Task: estimate the TASK result for Pd2Ni3GeSi3 in Amm2 (+1.2% shear deformation between [010] and [100]) (remark: doubtful).
Answer: density of states N(E) averaged over approximately E_F ± 0.2 eV 0.304 states/eV per atom

Q: What does SCAN+rVV10 give for MnPdN2 in I-42d?
A: The density of states N(E) averaged over approximately E_F ± 0.2 eV is 0.771 states/eV per atom.